Computed values

According to r2SCAN+rVV10 on rescaled r2SCAN geometries, N trapped at a vacancy of Al in CuAl2 (space group I4/mcm) (N coordinated by 4 Al, vacancy formation energy included, N from NH3 releasing H2, removed Al referenced to elemental Al) (remark: not checked against measurements) has a solution energy (without zero-point energy) of 0.62 eV and a solution energy (with zero-point energy from r2SCAN) of 0.21 eV.
According to r2SCAN+rVV10, the reaction Si-N + H2O → Si-OH + H-N of one molecule with one Si-N bond in Si4O5N2 in the amorphous state (attack at Si bearing 3 O and 1 N, one 1.76 Å bond chosen as representative, leaving N attached to 3 Si with its other bonds 111° and 119° from it) (remark: a learned potential made the glass) has a zero-point correction to the energy of the molecule beside the bond before it reacts (relative to the free gas and the empty glass) of 0.08 eV and a zero-point correction to the reaction energy (from the free gas and the empty glass) of 0.13 eV.
According to scalar-relativistic r2SCAN, the tungsten–platinum neutral-atom pair in isolation (spin-polarized (unrestricted), lowest state found) (remark: spin-contaminated, so the true ground state's may differ) has a net number of unpaired spins (1.8 Å apart) of 2.
At the r2SCAN on HSE06 geometries level, the C(O)–v(O) complex in sapphire (Al2O3) (charge -1, spin 1/2, about C1 symmetry, nucleus: C with 4 Al at 1.85 to 1.91 Å, part of the defect, 4.03 Å from the atom with the most spin) (remark: in a test radical the isotropic part was over 25% off the all-electron value) shows an isotropic ¹³C hyperfine coupling a of 57.0 MHz and an axial ¹³C hyperfine coupling b (A∥ = a + 2b) of 20.1 MHz.
At the RPBE level, C54-TiSi2 (a < b < c) (remark: not checked against measurements) shows a ballistic conductance per area (across the (111) plane) of 0.629 ×10¹⁵ S/m² and a ballistic conductance per area (mean over all planes) of 0.609 ×10¹⁵ S/m².
At the RPBE//r2SCAN+rVV10 level, the etch step (*Si)2SiCl2 + HF(g) → (*Si)SiCl2F + *SiH (HF breaking the Si-Si back bond; once the site has reacted with 1 Cl2) on silicon (100) surface in the 2×1 reconstruction with one chlorine atom at each end of every dimer (1.18 nm² slab model) (remark: r2SCAN+rVV10 missed its lab check on barriers; includes the strain of a crowded layer) shows an activation barrier (from the adsorbed state) of 1.44 eV, a transition-state energy (relative to the separated reactants) of 1.50 eV, a reverse barrier of 2.80 eV and an overall barrier (largest rise from any state to a later one) of 1.50 eV.
According to HSE06 on r2SCAN geometries, a Zn atom (bonded to 4 O; 3.73 Å from the defect) at an O vacancy (charge 0; the missing O was bonded to 1 In and 3 Zn; nearest metals In at 1.7 Å, Zn at 1.8 Å, Zn at 1.9 Å, Zn at 2.3 Å and Zn at 3.4 Å) in a-In-Zn-O (cation ratio In:Zn = 1:3) (remark: such values missed their lab check; a learned potential made the glass) has a quadrupole coupling C_Q of ⁶⁷Zn of 29.2 MHz.
At the PBEsol on rescaled r2SCAN geometries level, a free-standing 0.86 nm thick (0001) film of Os (space group P6_3/mmc) (number of atomic layers: 4, T: 300 K, transport axis: [11-20]) (remark: not checked against measurements) shows a ballistic conductance per width (Fermi level shifted by -0.2 eV) of 17.6 G₀/nm, a ballistic conductance per width (Fermi level shifted by -0.1 eV) of 16.6 G₀/nm, a ballistic conductance per width (Fermi level shifted by +0.1 eV) of 16.6 G₀/nm and a ballistic conductance per width (Fermi level shifted by +0.2 eV) of 17.7 G₀/nm.
According to DFT (PBEsol), wurtzite AlN with Zr on 6.25% of the cation sites and compensating vacancies on 2.08% of the cation sites (stress-free, one quasi-random Al44Zr3N48 cell) (remark: the same calculation in r2SCAN+rVV10 missed its lab check) has an electromechanical coupling kt² of 13.0 %.
According to r2SCAN+rVV10//rev-vdW-DF2, layer of H adatoms on the (111) surface of Al3Sc with mixed Al-Sc termination (lateral cell area: 1.16 nm²) (remark: not checked against measurements) has a mean formation energy per adsorbate (0.9 per nm², against H2(g)) of -0.51 eV, a mean formation energy per adsorbate (3.4 per nm², against H2(g)) of -0.47 eV, a mean formation energy per adsorbate (6.9 per nm², against H2(g)) of -0.42 eV, a mean formation energy per adsorbate (10.3 per nm², against H2(g)) of -0.34 eV, a mean formation energy per adsorbate (13.8 per nm², against H2(g)) of -0.28 eV and a mean formation energy per adsorbate (17.2 per nm², against H2(g)) of -0.17 eV.
According to HSE06-D3(BJ)//r2SCAN+rVV10, the reaction HfCl* + F* + SiCl4(g) → HfCl2* + SiFCl3(g) at a top Hf atom (originally bonded to 5 F and 1 O) on amorphous HfO2 with 6.7 F/nm² (A = 1.19 nm² per surface cell) (remark: not checked against measurements; a state may be metastable; one patch of a glass that a learned potential made; the surface is metastable, as it has a lower form) has a reaction energy of the ligand's uptake of -0.30 eV.
At the HSE06 hybrid DFT level, the H(i)–H(i) complex in rhombohedral LaAlO3 (space group R-3c) (lowest-energy configuration for each charge state) (remark: rough, as the host's stress is far from linear; not checked against measurements) shows a change in formation energy at a hydrostatic volume change of -1.5% (charge +2, Fermi level at the valence band top) of 154 meV, a change in formation energy at a hydrostatic volume change of +1.5% (charge +2, Fermi level at the valence band top) of -153 meV, a change in formation energy at +2% biaxial strain in the (001) plane (charge +2, Fermi level at the valence band top) of -204 meV and a change in formation energy at +1% strain under uniaxial stress along [100] in the most favourable orientation (charge +2, Fermi level at the valence band top) of -19 meV.
At the PBE0-D3(BJ) level, the gas-phase reaction SiMe2(NMe2)2 + H2O → SiMe(NMe2)2(OH) + CH4 shows a magnitude of the transition state's imaginary frequency of 1201 cm-1, a O-H distance in the transition state (breaking bond) of 1.206 Å, a Si-C distance in the transition state (breaking bond) of 2.241 Å, a C-H distance in the transition state (forming bond) of 1.367 Å and a Si-O distance in the transition state (forming bond) of 1.976 Å.
At the rev-vdW-DF2 level, the reaction of adsorbed Ti(NH2)F3 to give adsorbed Ti(HF)(NH)F2 on a slab of TiN(100) terminated by N/Ti (remark: this method puts whole depositions too far uphill) shows a reaction energy (each species adsorbed separately) of 2.47 eV.
At the ωB97X-D3(BJ) level, gaseous SiI(OMe)2⁺ (singlet, cation of: iododimethoxosilicon) shows a zero-point energy of 2.400 eV.
At the PW6B95-D3(BJ)//ωB97X-D3(BJ) level, the gas-phase silylation reaction SiH(CH3)3 + SiH4 → CH3SiH(CH3)SiH3 + CH4 (remark: not checked against measurements) shows an activation enthalpy at 298 K (from separated reactants, singlet path) of 306.0 kJ/mol.
According to r2SCAN with a full core hole, an O atom (neighbours In at 2.05 Å (which has 4 O), In at 2.07 Å (6 O), In at 2.10 Å (5 O); 2.6 Å from the defect) at an O vacancy (charge 0; the missing O was bonded to 1 In, 1 Ga and 1 Zn; nearest metals Ga at 1.5 Å, Zn at 1.6 Å, In at 2.1 Å, In at 3.2 Å and In at 3.4 Å) in amorphous multicomponent oxide with In, Ga and Zn cations in a mole ratio of 4:2:3 (remark: such values missed their lab check; a learned potential made the glass) has a shift of the onset of the O K-edge absorption (relative to the same atom without the defect) of -0.29 eV and a shift of the centroid of the O K-edge absorption (relative to the same atom without the defect) of -0.21 eV.
At the ωB97M-V//r2SCAN+rVV10 level, the reaction O-H* + RuCpEt(CO)2 → O-Ru(C5H5)(CO)2* + C2H6 (RuCpEt(CO)2 = dicarbonyl(cyclopentadienyl)(ethyl)ruthenium) on β-Si3N4(0001) with 6.0 OH and 6.0 NH per nm² (1.50 nm² cell) (remark: not checked against measurements; the slab has a lower form) shows a reaction energy (from the separated reactants to the adsorbed products) of -1.19 eV, a reaction energy (from the separated reactants to the separated products) of -0.88 eV and a desorption energy of the gaseous product of 0.31 eV.
At the r2SCAN ΔSCF on r2SCAN+rVV10 geometries level, a surface O atom (bonded to Si, and to In of the adsorbate; 1.6 Å below the adsorbate-free surface's top heavy atom) beside the adsorbed product of the step O-H* + (O)2InMe* → (O)3In* + CH4 (earlier: InMe3 binds at O-H and loses Me as CH4, then the grafted group loses Me as CH4 to another O-H) on a-SiO2 with OH coverage of 4.1 nm⁻² (coverage 0.69 × 10¹⁴ cm⁻²) (remark: its lab check passed, but had no case like this; one small patch, and a learned potential made the glass; the surface is metastable, as it has a lower form; the product may have lower forms) shows a core-level O 1s binding energy (from the vacuum level of the adsorbate-free surface, calibrated to one measured line) of 536.72 eV, a core-level O 1s binding-energy shift (relative to the substrate's own line) of -1.48 eV, an initial-state part of the O 1s shift (relative to the substrate's own line) of -0.95 eV and a final-state (screening) part of the O 1s shift (relative to the substrate's own line) of -0.53 eV.
At the r2SCAN+rVV10 level, an inhibitor layer of 1,2-ethanedithiol (bound by ethanedithiol → C2H5S2* + ½ H2) on clean Cu(111) (1.48 nm² slab cell, inhibitor loading 0.7 molecules/nm²) shows a fraction of the surface covered by the molecules' van der Waals spheres of 0.20, a diameter of the widest opening of 9.1 Å and a mean height of the molecules' top atoms above the surface of 4.3 Å.
At the RPBE//PBE0-D3(BJ) level, the gas-phase reaction Al(N(CH3)2)2(CH3) → AlH(N(CH3)2)(CH3) + CH3NCH2 (remark: the same calculation in ωB97M-V missed its lab check) shows a reaction enthalpy at 298 K of 122.3 kJ/mol.
According to HSE06 ΔSCF on r2SCAN geometries, a random atom in In2O3 in the amorphous state (without defects) (remark: not checked against measurements; a learned potential made the glass) has a core-level In 3d binding-energy shift (relative to its element's mean in the defect-free film, mean over 8 sites) of -0.02 eV, a core-level In 3d binding-energy shift (relative to its element's mean in the defect-free film, lowest of 8 sites) of -0.30 eV, a core-level In 3d binding-energy shift (relative to its element's mean in the defect-free film, highest of 8 sites) of 0.24 eV, a scatter (1σ) of the core-level In 3d binding-energy shift (over 8 sites) of 0.19 eV, a core-level O 1s binding-energy shift (relative to its element's mean in the defect-free film, mean over 32 sites) of 0.02 eV and a core-level O 1s binding-energy shift (relative to its element's mean in the defect-free film, lowest of 32 sites) of -0.55 eV.
At the r2SCAN+rVV10 level, EtOH adsorbed on bare θ-TaN(0001), ending in Ta (molecular adsorbate, areal density 1.12 nm⁻²) (remark: the surface is metastable, as it has a lower form; at best metastable, as a reacted form is lower in r2SCAN+rVV10) shows a deformation energy of the surface of 0.12 eV, a deformation energy of the adsorbate of 0.06 eV, an interaction energy of the deformed adsorbate and surface of -1.38 eV and a nonlocal dispersion term of the adsorption energy of -0.29 eV.
According to harmonic transition-state theory on rev-vdW-DF2, SiF2I* -> SiF2* + I* on IrSi(011) with Si termination, in the b < a < c setting (remark: this method missed its lab check on barriers) has a log10 of the forward rate constant in s⁻¹ (200 °C) of 11.8, a log10 of the forward rate constant in s⁻¹ (300 °C) of 11.9, a log10 of the forward rate constant in s⁻¹ (400 °C) of 12.0 and a log10 of the backward rate constant in s⁻¹ (300 °C, per site at unit coverages) of 7.1.